Calculations on [La(HO₂)₂(H₂O)₅]⁺ = [La(HO₂)₂(OH)(H₂O)₃] + H₂O + H⁺ (aqueous) (ligand, in any protonation state: peroxide) with ωB97M-V/SMD//B3LYP-D4 with no outer waters and a literature proton hydration energy (remark: this method missed its lab check; the method's mean absolute error on like measurements is 4.1 log units) yield an acid dissociation constant (pKa) at 25 °C of 13.0 and a standard Gibbs free energy change for the reaction at 25 °C of 74.4 kJ mol⁻¹.